Computed values

| compound | case | functional | remark | charge state stable throughout the band gap of amorphous InGaZn4O7 [e] |
|---|---|---|---|---|
| missing O atom near the interface of amorphous Al2O3 with amorphous InGaZn4O7 | 3.0 Å into the amorphous Al2O3 from interface 1, at a site bonded to 3 Al | DFT-r2SCAN | one site in one model; shallow levels aren't counted; the defect moves or rebonds away from this site; a lower structure may be missing | 2 |